Task: estimate the r2SCAN meta-GGA result for a Zn atom (bonded to 4 O; 3.29 Å from the defect) at an O vacancy holding one H (charge +1; as H on metal; the missing O was bonded to 2 In and 1 Ga; nearest metals Ga at 1.8 Å, In at 2.3 Å, In at 2.4 Å, Ga at 3.3 Å and Zn at 3.4 Å) in amorphous InGaZnO4 of low density (4.75 g/cm³) (remark: such values missed their lab check; a learned potential made the glass).
Answer: quadrupole coupling C_Q of ⁶⁷Zn 33.7 MHz and field-gradient asymmetry η 0.88